First-principles data

| Crystal | Space group | Case | Functional | Result | experiment |
|---|---|---|---|---|---|
| Co<sub>2</sub>Ni<sub>2</sub>As<sub>3</sub>P | No. 25 | under 20 GPa pressure | PBEsol | average volume per atom 12 A^3/atom | - |
| BiSb<sub>3</sub>Se<sub>6</sub> | - | free-standing 2D crystal | PBEsol | calculated E<sub>gap</sub> 0.5 eV | - |
| Mo<sub>3</sub>WTe<sub>8</sub> | - | free-standing 2D crystal | rev-vdW-DF2 | workfunction 4.7 eV | - |
| tetragonal tungsten trioxide | No. 129 | - | LDA | calculated minimum direct energy gap 0.393 eV | WO3 (P21/c): smallest direct gap 3.5 eV (direct optical gap, photoelectrochemical) |